Simulation summary

Compound; Space group; Case; Theory; Nearest-neighbour Rh–O distance, charge state -1 [Å]; off-center displacement of Rh (charge state -1) [Å]; Nearest-neighbour Rh–O distance, charge state -2 [Å]; off-center displacement of Rh (charge state -2) [Å]; Nearest-neighbour Rh–O distance, charge state -3 [Å]; off-center displacement of Rh (charge state -3) [Å]
tungstia (WO₃); P2₁/c; Rh on the W site (Rh_W); DD-RSH-CAM; 1.75; 0.24; 1.89; 0.23; 1.94; 0.18